{"compound": "C10H4Br4N2", "space_group": "Cc", "system": "under an applied pressure of 6 GPa", "method": "r2SCAN+D3(BJ)-ATM", "CBM effective mass [mₑ]": 2.08}
{"compound": "PtIr4Al5", "space_group": "P4/m", "method": "PET-OMat-S (machine-learned potential)", "volume [Å³ per atom]": 14}